Crystal	System	Theory	Remark	Lattice constant along the armchair axis [Å]	Lattice constant along the zigzag axis [Å]	Thickness between its outer atomic planes [Å]	Polar displacement of the metals along the armchair axis [Å]	In-plane 2D polarization [pC/m]	Effective charge of a metal atom over its polar displacement [e]
monolayer of GeS isostructural with SnS	biaxial strain of -4%, optimized from a polar starting geometry	DFT-LDA	not checked against measurements	3.806	3.566	2.41	0.206	314	6.5